## Ag₂Zn₂Ga₃ (C2/m)
r²SCAN results
states at the Fermi level per eV per atom of its element (Ag 4d): 0.056
states at the Fermi level per eV per atom of its element (Zn 3d): 0.008
states at the Fermi level per eV per atom of its element (Ga 4s): 0.077
states at the Fermi level per eV per atom of its element (Ga 4p): 0.34

## La8Al2Si (C2/m)
r²SCAN results
states at the Fermi level per eV per atom of its element (La 5d): 0.84
states at the Fermi level per eV per atom of its element (La 4f): 0.098
states at the Fermi level per eV per atom of its element (Al 3p): 0.24
states at the Fermi level per eV per atom of its element (Si 3p): 0.24

## VCoIr (P6₃/mmc)
r²SCAN results
states at the Fermi level per eV per atom of its element (V 3d): 0.53
states at the Fermi level per eV per atom of its element (Co 3d): 0.25
states at the Fermi level per eV per atom of its element (Ir 5d): 0.40

## YNiSn (P6̄2m)
r²SCAN results
states at the Fermi level per eV per atom of its element (Y 4d): 0.38
states at the Fermi level per eV per atom of its element (Ni 3d): 0.31
states at the Fermi level per eV per atom of its element (Sn 5s): 0.023
states at the Fermi level per eV per atom of its element (Sn 5p): 0.18

## ScPd₈Ag₂ (C2/m)
r²SCAN results
states at the Fermi level per eV per atom of its element (Sc 3d): 0.18
states at the Fermi level per eV per atom of its element (Pd 4d): 0.76
states at the Fermi level per eV per atom of its element (Ag 4d): 0.081

## Pd₃SnO₆ (Cmmm)
r²SCAN results
states at the Fermi level per eV per atom of its element (Pd 4d): 0.58
states at the Fermi level per eV per atom of its element (Sn 5s): 0.004
states at the Fermi level per eV per atom of its element (Sn 5p): 0.067
states at the Fermi level per eV per atom of its element (O 2p): 0.24

## Pd₄Pt₃Au₂ (C2/m)
r²SCAN results
states at the Fermi level per eV per atom of its element (Pd 4d): 1.32
states at the Fermi level per eV per atom of its element (Pt 5d): 1.50
states at the Fermi level per eV per atom of its element (Au 5d): 0.26

## CuInSn₂Se₅ (Cmc2₁)
r²SCAN+rVV10 results
states at the Fermi level per eV per atom of its element (Cu 3d): 0.57
states at the Fermi level per eV per atom of its element (In 5s): 0.043
states at the Fermi level per eV per atom of its element (In 5p): 0.074
states at the Fermi level per eV per atom of its element (Sn 5s): 0.18
states at the Fermi level per eV per atom of its element (Sn 5p): 0.11
states at the Fermi level per eV per atom of its element (Se 4p): 0.41

## ScRuSn (I4/mmm)
r²SCAN results
states at the Fermi level per eV per atom of its element (Sc 3d): 0.15
states at the Fermi level per eV per atom of its element (Ru 4d): 0.37
states at the Fermi level per eV per atom of its element (Sn 5s): 0.008
states at the Fermi level per eV per atom of its element (Sn 5p): 0.21

## VMoSe₂S₂ (P6̄m2)
r²SCAN+rVV10 results
states at the Fermi level per eV per atom of its element (V 3d): 0.69
states at the Fermi level per eV per atom of its element (Mo 4d): 0.27
states at the Fermi level per eV per atom of its element (Se 4p): 0.048
states at the Fermi level per eV per atom of its element (S 3p): 0.066

## Ca₃AgAl₃ (C2/m)
r²SCAN results
states at the Fermi level per eV per atom of its element (Ca 3d): 0.49
states at the Fermi level per eV per atom of its element (Ag 4d): 0.063
states at the Fermi level per eV per atom of its element (Al 3p): 0.83

## Ca₃YMg₄ (P4/mmm)
r²SCAN results
states at the Fermi level per eV per atom of its element (Ca 3d): 0.79
states at the Fermi level per eV per atom of its element (Y 4d): 1.06

## Hf₂CoCu (Fm3̄m)
r²SCAN results
states at the Fermi level per eV per atom of its element (Hf 5d): 0.77
states at the Fermi level per eV per atom of its element (Co 3d): 0.17
states at the Fermi level per eV per atom of its element (Cu 3d): 0.13

## CuGa₃ (Immm)
r²SCAN results
states at the Fermi level per eV per atom of its element (Cu 3d): 0.099
states at the Fermi level per eV per atom of its element (Ga 4s): 0.074
states at the Fermi level per eV per atom of its element (Ga 4p): 0.30

## CaRh₄O₈ (R3̄m)
r²SCAN results
states at the Fermi level per eV per atom of its element (Ca 3d): 0.014
states at the Fermi level per eV per atom of its element (Rh 4d): 0.65
states at the Fermi level per eV per atom of its element (O 2p): 0.21

## CuAgAuGa (F4̄3m)
r²SCAN results
states at the Fermi level per eV per atom of its element (Cu 3d): 0.099
states at the Fermi level per eV per atom of its element (Ag 4d): 0.057
states at the Fermi level per eV per atom of its element (Au 5d): 0.092
states at the Fermi level per eV per atom of its element (Ga 4s): 0.12
states at the Fermi level per eV per atom of its element (Ga 4p): 0.41